First-principles data

HSE06 ΔSCF on r2SCAN+rVV10 geometries run on bare a-InGaZnO4, surface In atom (bonded to 4 O, and to N of the adsorbate; 1.1 Å below the adsorbate-free surface's top heavy atom) beside intact adsorbed Sn(NMe2)4, coverage 0.86 per nm² (remark: its lab check passed, but had no case like this; one small patch, and a learned potential made the glass) finished: In 3d5/2 binding energy shift relative to the substrate peak = -0.24 eV
r2SCAN+rVV10 run on a free-standing (111) film of 5 cation layers cut from polar orthorhombic (Pca21) HfO2, polar axis c, with 3 H2O taken up on each face per 45 Å² cell (remark: not checked against measurements) finished: bulk-referenced out-of-plane strain between cation planes 1 and 2 (labeled from the face with positive bound polarization charge) = 1.3 %, bulk-referenced out-of-plane strain between cation planes 2 and 3 (labeled from the face with positive bound polarization charge) = 0.9 %, bulk-referenced out-of-plane strain between cation planes 3 and 4 (labeled from the face with positive bound polarization charge) = 0.7 %, bulk-referenced out-of-plane strain between cation planes 4 and 5 (labeled from the face with positive bound polarization charge) = 0.4 %
r2SCAN+rVV10//rev-vdW-DF2 run on the reaction Ru(CH3)Cp(CO)2(g) + 3 HCHO(g) → Ru(s) + 3 C2H2(g) + 5 CO(g) + 4 H2(g) (remark: this method missed its lab check, putting depositions too far uphill) finished: reaction energy (electronic) = 10.45 eV, ΔG_rxn (200 °C, each gas at 1 bar) = 4.00 eV, ΔG_rxn (300 °C, each gas at 1 bar) = 2.88 eV, ΔG_rxn (400 °C, each gas at 1 bar) = 1.76 eV
rev-vdW-DF2 run on splitting of CH3C(C)CH* into co-products CH3CC* and CH* on the (110) face of molybdenum (remark: this method missed its lab check) finished: activation energy (Ea) relative to the adsorbed reactant state = 0.49 eV